Simulation summary

1. Mo2CrIr5 in Amm2, orthorhombic, point defect V_Ir^0 (site 3 of 3), 32-atom simulation cell: N12 electronic density of states near the Fermi level (within about 0.4 eV) 0.825 states/eV per atom
2. Ga8P3As2Sb3 in P3m1, trigonal, point defect Ga_Sb^0 (site 3 of 3), relative to the pure elements, supercell of 48 atoms: rev-vdW-DF2 (remark: doubtful: it includes the strain energy of another functional's geometry) formation enthalpy 0.2 eV
3. Zr5Ti4Ir4 in I4/m, tetragonal, (101) surface, thickness t = 4.0 Å: HSE (remark: doubtful: it includes the strain energy of another functional's geometry) E_surf 2.0 J/m2
4. SrCa2YPt in P2/m, monoclinic: HSE electronic density of states near the Fermi level (within about 0.4 eV) 0.657 states/eV per atom
5. Ba4Pd8As4Bi3Sb in Amm2, orthorhombic: r²SCAN mean Bi–neighbor distance (6 nearest neighbors) 2.893 Å
6. Pt5S4Se3Te3 in P1, triclinic, point defect As_S (site 4 of 4), site fraction 1/8: r²SCAN+D3(BJ) lattice parameter a 3.763 Å, b 6.381 Å, c lattice constant 14.01 Å, average of the 3 shortest interatomic distances from the doping site 2.537 Å, relative change in mean atomic volume -0.638 %
7. Ba4SiCl4 in C2/m: PET-MAD-S 1.6+D3(BJ) (machine-learned potential) formation energy from the elements -2.1 eV atom⁻¹
8. BaNiSe2O8 in R-3, rhombohedral, point defect O_i^0, relative to the pure elements, supercell of 36 atoms: HSE formation enthalpy 2.5 eV
9. SrRuRhSi2 in I-4m2, tetragonal, (100) surface, thickness t = 6.2 Å: GGA-PBEsol electronic density of states near the Fermi level (within about 0.2 eV) 0.647 states/eV per atom
10. Sn2HgS3 in I4/mmm, tetragonal, (100) surface, thickness t = 5.9 Å: HSE (remark: doubtful: it includes the strain energy of another functional's geometry) E_surf 0.4 J/m2
11. K2H2MnOF5 in P2_1/m, monoclinic, point defect N_O, site fraction 1/4: GGA-PBEsol (remark: not the ground state) energy of substitution 4.4 eV
12. Rh2Co3 in R-3m, rhombohedral, (10-11) surface, thickness t = 6.7 Å: r²SCAN net magnetic moment μ 1.6 μ_B/atom
13. FeCo5Ni2 in I4/mmm, tetragonal: r²SCAN net magnetic moment μ 1.7 μ_B/atom
14. MnCo4 in I4/m, tetragonal, (100) surface, thickness t = 8.2 Å: GGA-PBEsol electronic density of states near the Fermi level (within about 0.2 eV) 1.524 states/eV per atom, spin polarization near the Fermi level -28.12 %, largest on-site spin moment 3.192 μ_B
15. WAlO4 in C2/m, monoclinic, (110) surface, thickness t = 14.5 Å: MS0 (remark: doubtful: it includes the strain energy of another functional's geometry) E_surf 1.5 J/m2
16. TaNi6Ga in P4/mmm, neutral Ta vacancy, 32-atom cell, from the pure elements: GGA-PBEsol formation enthalpy 4.0 eV
17. BeCdHg2Te4 in I-4, tetragonal: r²SCAN formation energy from the elements -0.3 eV atom⁻¹
18. SrVNiAs2 in I-4m2, tetragonal, point defect v_V^0, relative to the pure elements, supercell of 25 atoms: r²SCAN+rVV10 (remark: doubtful: it includes the strain energy of another functional's geometry) formation enthalpy 1.3 eV
19. SrRh6GeAs3 in P-6m2, hexagonal, point defect P_As, site fraction 1/9: GGA-PBEsol energy of substitution -0.5 eV
20. BaIrO3 in P63mc, (11-20) surface, 11.4 Å film: r²SCAN+D3(BJ) E_surf 0.9 J/m2
21. Ge2SeTe in R3m, rhombohedral, (11-20) surface, thickness t = 6.1 Å: LDA conduction band minimum below the vacuum level 4.4 eV
22. Co3PdNi3 in I4mm, tetragonal, point defect V_Ni^0 (next to 8 Co and 4 Ni), 35-atom simulation cell: GGA-PBEsol average outward displacement of the defect's nearest neighbors -0.034 Å, maximum atomic displacement in the host lattice 0.086 Å
23. BaAuZnIn in R3m, rhombohedral, (11-20) surface, thickness t = 4.5 Å: r²SCAN average nearest-neighbour interatomic distance 2.887 Å, film thickness (nucleus to nucleus) 2.735 Å, smallest interatomic separation 2.573 Å
24. K2NaAg3C6N6 in P-31m, trigonal, point defect Si_C, site fraction 1/12: HSE lattice parameter a 7.170 Å, c lattice constant 8.731 Å, average distance from the impurity site to its closest neighbour 1.561 Å, relative change in mean atomic volume 0.906 %